First-principles data

Within LAK + Boltzmann transport with a constant mean free path, BaIr2In9 (#191) (r2SCAN structure) (remark: not checked against measurements) is found to have a three-axis-averaged transverse orbital Δρ/ρ(0) at Bℓ = 100 T nm (ℓ the mean free path) of 1.0 %, a three-axis-averaged transverse orbital Δρ/ρ(0) at Bℓ = 1000 T nm (ℓ the mean free path) of 36 %, a longitudinal orbital MR ratio [ρ(B) − ρ(0)]/ρ(0) at Bℓ = 100 T nm, three-axis mean of 0.44 % and a longitudinal orbital MR ratio [ρ(B) − ρ(0)]/ρ(0) at Bℓ = 1000 T nm, three-axis mean of 14 %.
β-CuSe (r2SCAN structure, axes a < b < c) was studied in HSE06 + Boltzmann transport with a constant mean free path (remark: not checked against measurements), where its three-axis-averaged transverse orbital Δρ/ρ(0) at Bℓ = 100 T nm (ℓ the mean free path) equals 0.79 %, its three-axis-averaged transverse orbital Δρ/ρ(0) at Bℓ = 1000 T nm (ℓ the mean free path) equals 30 %, its longitudinal orbital MR ratio [ρ(B) − ρ(0)]/ρ(0) at Bℓ = 100 T nm, three-axis mean equals 0.42 % and its longitudinal orbital MR ratio [ρ(B) − ρ(0)]/ρ(0) at Bℓ = 1000 T nm, three-axis mean equals 5.4 %.
BaAu (#62) (r2SCAN structure, axes b < c < a) was studied in PBEsol + Boltzmann transport with a constant mean free path (remark: not checked against measurements), where its three-axis-averaged transverse orbital Δρ/ρ(0) at Bℓ = 100 T nm (ℓ the mean free path) equals 2.4 %, its three-axis-averaged transverse orbital Δρ/ρ(0) at Bℓ = 1000 T nm (ℓ the mean free path) equals 79 %, its longitudinal orbital MR ratio [ρ(B) − ρ(0)]/ρ(0) at Bℓ = 100 T nm, three-axis mean equals 1.4 % and its longitudinal orbital MR ratio [ρ(B) − ρ(0)]/ρ(0) at Bℓ = 1000 T nm, three-axis mean equals 29 %.
Within LAK + Boltzmann transport with a constant mean free path, Lu2Mo2C3 (#12) (r2SCAN structure, axes b < c < a) (remark: not checked against measurements) is found to have a three-axis-averaged transverse orbital Δρ/ρ(0) at Bℓ = 100 T nm (ℓ the mean free path) of 1.9 %, a three-axis-averaged transverse orbital Δρ/ρ(0) at Bℓ = 1000 T nm (ℓ the mean free path) of 62 %, a longitudinal orbital MR ratio [ρ(B) − ρ(0)]/ρ(0) at Bℓ = 100 T nm, three-axis mean of 0.86 % and a longitudinal orbital MR ratio [ρ(B) − ρ(0)]/ρ(0) at Bℓ = 1000 T nm, three-axis mean of 26 %.
Pt2Si3 (#194) (r2SCAN structure) was studied in r²SCAN + Boltzmann transport with a constant mean free path (remark: not checked against measurements), where its three-axis-averaged transverse orbital Δρ/ρ(0) at Bℓ = 100 T nm (ℓ the mean free path) equals 1.4 %, its three-axis-averaged transverse orbital Δρ/ρ(0) at Bℓ = 1000 T nm (ℓ the mean free path) equals 33 %, its longitudinal orbital MR ratio [ρ(B) − ρ(0)]/ρ(0) at Bℓ = 100 T nm, three-axis mean equals 0.42 % and its longitudinal orbital MR ratio [ρ(B) − ρ(0)]/ρ(0) at Bℓ = 1000 T nm, three-axis mean equals 8.4 %.
Ba3Hg10In (Immm) (r2SCAN structure, axes a < b < c) was studied in r²SCAN with spin–orbit coupling + Boltzmann transport with a constant mean free path (remark: not checked against measurements), where its three-axis-averaged transverse orbital Δρ/ρ(0) at Bℓ = 100 T nm (ℓ the mean free path) equals 4.9 %, its three-axis-averaged transverse orbital Δρ/ρ(0) at Bℓ = 1000 T nm (ℓ the mean free path) equals 120 %, its longitudinal orbital MR ratio [ρ(B) − ρ(0)]/ρ(0) at Bℓ = 100 T nm, three-axis mean equals 2.3 % and its longitudinal orbital MR ratio [ρ(B) − ρ(0)]/ρ(0) at Bℓ = 1000 T nm, three-axis mean equals 34 %.
LiIr3 (#44) (r2SCAN structure, axes a < c < b) was studied in r²SCAN with spin–orbit coupling + Boltzmann transport with a constant mean free path (remark: not checked against measurements), where its three-axis-averaged transverse orbital Δρ/ρ(0) at Bℓ = 100 T nm (ℓ the mean free path) equals 0.92 %, its three-axis-averaged transverse orbital Δρ/ρ(0) at Bℓ = 1000 T nm (ℓ the mean free path) equals 28 %, its longitudinal orbital MR ratio [ρ(B) − ρ(0)]/ρ(0) at Bℓ = 100 T nm, three-axis mean equals 0.33 % and its longitudinal orbital MR ratio [ρ(B) − ρ(0)]/ρ(0) at Bℓ = 1000 T nm, three-axis mean equals 9.2 %.
Within PBEsol + Boltzmann transport with a constant mean free path, Ca3Au (Pnma) (r2SCAN structure, axes c < a < b) (remark: not checked against measurements) is found to have a three-axis-averaged transverse orbital Δρ/ρ(0) at Bℓ = 100 T nm (ℓ the mean free path) of 5.7 %, a three-axis-averaged transverse orbital Δρ/ρ(0) at Bℓ = 1000 T nm (ℓ the mean free path) of 120 %, a longitudinal orbital MR ratio [ρ(B) − ρ(0)]/ρ(0) at Bℓ = 100 T nm, three-axis mean of 3.1 % and a longitudinal orbital MR ratio [ρ(B) − ρ(0)]/ρ(0) at Bℓ = 1000 T nm, three-axis mean of 38 %.
Within r²SCAN with spin–orbit coupling + Boltzmann transport with a constant mean free path, YIrSi3 (#107) (r2SCAN structure) (remark: not checked against measurements) is found to have a three-axis-averaged transverse orbital Δρ/ρ(0) at Bℓ = 100 T nm (ℓ the mean free path) of 0.77 %, a three-axis-averaged transverse orbital Δρ/ρ(0) at Bℓ = 1000 T nm (ℓ the mean free path) of 28 %, a longitudinal orbital MR ratio [ρ(B) − ρ(0)]/ρ(0) at Bℓ = 100 T nm, three-axis mean of 0.33 % and a longitudinal orbital MR ratio [ρ(B) − ρ(0)]/ρ(0) at Bℓ = 1000 T nm, three-axis mean of 11 %.
Mg3Pt (P63/mmc) (r2SCAN structure) was studied in HSE06 + Boltzmann transport with a constant mean free path (remark: not checked against measurements), where its three-axis-averaged transverse orbital Δρ/ρ(0) at Bℓ = 100 T nm (ℓ the mean free path) equals 1.8 %, its three-axis-averaged transverse orbital Δρ/ρ(0) at Bℓ = 1000 T nm (ℓ the mean free path) equals 37 %, its longitudinal orbital MR ratio [ρ(B) − ρ(0)]/ρ(0) at Bℓ = 100 T nm, three-axis mean equals 0.82 % and its longitudinal orbital MR ratio [ρ(B) − ρ(0)]/ρ(0) at Bℓ = 1000 T nm, three-axis mean equals 16 %.
CaNi2P2 (I4/mmm) (r2SCAN structure) was studied in HSE06 + Boltzmann transport with a constant mean free path (remark: not checked against measurements), where its three-axis-averaged transverse orbital Δρ/ρ(0) at Bℓ = 100 T nm (ℓ the mean free path) equals 0.34 %, its three-axis-averaged transverse orbital Δρ/ρ(0) at Bℓ = 1000 T nm (ℓ the mean free path) equals 15 %, its longitudinal orbital MR ratio [ρ(B) − ρ(0)]/ρ(0) at Bℓ = 100 T nm, three-axis mean equals 0.17 % and its longitudinal orbital MR ratio [ρ(B) − ρ(0)]/ρ(0) at Bℓ = 1000 T nm, three-axis mean equals 9.5 %.
Pt8In2As (#123) (r2SCAN structure) was studied in r²SCAN + Boltzmann transport with a constant mean free path (remark: not checked against measurements), where its three-axis-averaged transverse orbital Δρ/ρ(0) at Bℓ = 100 T nm (ℓ the mean free path) equals 3.0 %, its three-axis-averaged transverse orbital Δρ/ρ(0) at Bℓ = 1000 T nm (ℓ the mean free path) equals 66 %, its longitudinal orbital MR ratio [ρ(B) − ρ(0)]/ρ(0) at Bℓ = 100 T nm, three-axis mean equals 1.4 % and its longitudinal orbital MR ratio [ρ(B) − ρ(0)]/ρ(0) at Bℓ = 1000 T nm, three-axis mean equals 19 %.
Within LAK + Boltzmann transport with a constant mean free path, La7Os4C9 (C2/m) (r2SCAN structure, axes b < c < a) (remark: not checked against measurements) is found to have a three-axis-averaged transverse orbital Δρ/ρ(0) at Bℓ = 100 T nm (ℓ the mean free path) of 1.9 %, a three-axis-averaged transverse orbital Δρ/ρ(0) at Bℓ = 1000 T nm (ℓ the mean free path) of 46 %, a longitudinal orbital MR ratio [ρ(B) − ρ(0)]/ρ(0) at Bℓ = 100 T nm, three-axis mean of 1.0 % and a longitudinal orbital MR ratio [ρ(B) − ρ(0)]/ρ(0) at Bℓ = 1000 T nm, three-axis mean of 30 %.
Within LAK + Boltzmann transport with a constant mean free path, PdGa5 (#140) (r2SCAN structure) (remark: not checked against measurements) is found to have a three-axis-averaged transverse orbital Δρ/ρ(0) at Bℓ = 100 T nm (ℓ the mean free path) of 4.5 %, a three-axis-averaged transverse orbital Δρ/ρ(0) at Bℓ = 1000 T nm (ℓ the mean free path) of 120 %, a longitudinal orbital MR ratio [ρ(B) − ρ(0)]/ρ(0) at Bℓ = 100 T nm, three-axis mean of 1.8 % and a longitudinal orbital MR ratio [ρ(B) − ρ(0)]/ρ(0) at Bℓ = 1000 T nm, three-axis mean of 26 %.
Within r²SCAN with spin–orbit coupling + Boltzmann transport with a constant mean free path, CsCl-type RuGa (r2SCAN structure) (remark: not checked against measurements) is found to have a three-axis-averaged transverse orbital Δρ/ρ(0) at Bℓ = 100 T nm (ℓ the mean free path) of 0.25 %, a three-axis-averaged transverse orbital Δρ/ρ(0) at Bℓ = 1000 T nm (ℓ the mean free path) of 12 %, a longitudinal orbital MR ratio [ρ(B) − ρ(0)]/ρ(0) at Bℓ = 100 T nm, three-axis mean of 0.043 % and a longitudinal orbital MR ratio [ρ(B) − ρ(0)]/ρ(0) at Bℓ = 1000 T nm, three-axis mean of 1.5 %.
AuCu3-type YSn3 (#221) (r2SCAN structure) was studied in LAK + Boltzmann transport with a constant mean free path (remark: not checked against measurements), where its three-axis-averaged transverse orbital Δρ/ρ(0) at Bℓ = 100 T nm (ℓ the mean free path) equals 2.4 %, its three-axis-averaged transverse orbital Δρ/ρ(0) at Bℓ = 1000 T nm (ℓ the mean free path) equals 52 %, its longitudinal orbital MR ratio [ρ(B) − ρ(0)]/ρ(0) at Bℓ = 100 T nm, three-axis mean equals 1.8 % and its longitudinal orbital MR ratio [ρ(B) − ρ(0)]/ρ(0) at Bℓ = 1000 T nm, three-axis mean equals 24 %.
LaSn2 (#65) (r2SCAN structure, axes a < c < b) was studied in r²SCAN with spin–orbit coupling + Boltzmann transport with a constant mean free path (remark: not checked against measurements), where its three-axis-averaged transverse orbital Δρ/ρ(0) at Bℓ = 100 T nm (ℓ the mean free path) equals 2.3 %, its three-axis-averaged transverse orbital Δρ/ρ(0) at Bℓ = 1000 T nm (ℓ the mean free path) equals 49 %, its longitudinal orbital MR ratio [ρ(B) − ρ(0)]/ρ(0) at Bℓ = 100 T nm, three-axis mean equals 1.0 % and its longitudinal orbital MR ratio [ρ(B) − ρ(0)]/ρ(0) at Bℓ = 1000 T nm, three-axis mean equals 16 %.
NiBe (Pm-3m) (r2SCAN structure) was studied in r²SCAN + Boltzmann transport with a constant mean free path (remark: not checked against measurements; the lattice has imaginary phonons at 295 K in one or more functionals), where its three-axis-averaged transverse orbital Δρ/ρ(0) at Bℓ = 100 T nm (ℓ the mean free path) equals 0.72 %, its three-axis-averaged transverse orbital Δρ/ρ(0) at Bℓ = 1000 T nm (ℓ the mean free path) equals 22 %, its longitudinal orbital MR ratio [ρ(B) − ρ(0)]/ρ(0) at Bℓ = 100 T nm, three-axis mean equals 0.077 % and its longitudinal orbital MR ratio [ρ(B) − ρ(0)]/ρ(0) at Bℓ = 1000 T nm, three-axis mean equals 2.0 %.
Within LAK + Boltzmann transport with a constant mean free path, LiPtAl2 (#225) (r2SCAN structure) (remark: not checked against measurements) is found to have a three-axis-averaged transverse orbital Δρ/ρ(0) at Bℓ = 100 T nm (ℓ the mean free path) of 0.53 %, a three-axis-averaged transverse orbital Δρ/ρ(0) at Bℓ = 1000 T nm (ℓ the mean free path) of 18 %, a longitudinal orbital MR ratio [ρ(B) − ρ(0)]/ρ(0) at Bℓ = 100 T nm, three-axis mean of 0.44 % and a longitudinal orbital MR ratio [ρ(B) − ρ(0)]/ρ(0) at Bℓ = 1000 T nm, three-axis mean of 15 %.
L12 TaRh3 (r2SCAN structure) was studied in HSE06 + Boltzmann transport with a constant mean free path (remark: not checked against measurements), where its three-axis-averaged transverse orbital Δρ/ρ(0) at Bℓ = 100 T nm (ℓ the mean free path) equals 0.29 %, its three-axis-averaged transverse orbital Δρ/ρ(0) at Bℓ = 1000 T nm (ℓ the mean free path) equals 22 %, its longitudinal orbital MR ratio [ρ(B) − ρ(0)]/ρ(0) at Bℓ = 100 T nm, three-axis mean equals 0.021 % and its longitudinal orbital MR ratio [ρ(B) − ρ(0)]/ρ(0) at Bℓ = 1000 T nm, three-axis mean equals 0.36 %.
Within r²SCAN with spin–orbit coupling + Boltzmann transport with a constant mean free path, Y2Ru3Ge5 (#72) (r2SCAN structure, axes c < a < b) (remark: not checked against measurements) is found to have a three-axis-averaged transverse orbital Δρ/ρ(0) at Bℓ = 100 T nm (ℓ the mean free path) of 6.7 %, a three-axis-averaged transverse orbital Δρ/ρ(0) at Bℓ = 1000 T nm (ℓ the mean free path) of 160 %, a longitudinal orbital MR ratio [ρ(B) − ρ(0)]/ρ(0) at Bℓ = 100 T nm, three-axis mean of 2.7 % and a longitudinal orbital MR ratio [ρ(B) − ρ(0)]/ρ(0) at Bℓ = 1000 T nm, three-axis mean of 27 %.
Within LAK + Boltzmann transport with a constant mean free path, HfGa2-type TiAl2 (r2SCAN structure) (remark: not checked against measurements) is found to have a three-axis-averaged transverse orbital Δρ/ρ(0) at Bℓ = 100 T nm (ℓ the mean free path) of 2.1 %, a three-axis-averaged transverse orbital Δρ/ρ(0) at Bℓ = 1000 T nm (ℓ the mean free path) of 53 %, a longitudinal orbital MR ratio [ρ(B) − ρ(0)]/ρ(0) at Bℓ = 100 T nm, three-axis mean of 1.0 % and a longitudinal orbital MR ratio [ρ(B) − ρ(0)]/ρ(0) at Bℓ = 1000 T nm, three-axis mean of 27 %.
La4Pb3 (#220) (r2SCAN structure) was studied in PBEsol + Boltzmann transport with a constant mean free path (remark: not checked against measurements; its Fermi surface is small, so slight doping could change this greatly; it has a gap, or nearly one, in some functional, so may be no metal), where its three-axis-averaged transverse orbital Δρ/ρ(0) at Bℓ = 100 T nm (ℓ the mean free path) equals 9.9 %, its three-axis-averaged transverse orbital Δρ/ρ(0) at Bℓ = 1000 T nm (ℓ the mean free path) equals 270 %, its longitudinal orbital MR ratio [ρ(B) − ρ(0)]/ρ(0) at Bℓ = 100 T nm, three-axis mean equals 1.6 % and its longitudinal orbital MR ratio [ρ(B) − ρ(0)]/ρ(0) at Bℓ = 1000 T nm, three-axis mean equals 12 %.
fcc K (r2SCAN structure) was studied in HSE06 + Boltzmann transport with a constant mean free path (remark: not checked against measurements), where its three-axis-averaged transverse orbital Δρ/ρ(0) at Bℓ = 100 T nm (ℓ the mean free path) equals 0.00 %, its three-axis-averaged transverse orbital Δρ/ρ(0) at Bℓ = 1000 T nm (ℓ the mean free path) equals 0.001 %, its longitudinal orbital MR ratio [ρ(B) − ρ(0)]/ρ(0) at Bℓ = 100 T nm, three-axis mean equals 0.00 % and its longitudinal orbital MR ratio [ρ(B) − ρ(0)]/ρ(0) at Bℓ = 1000 T nm, three-axis mean equals 0.001 %.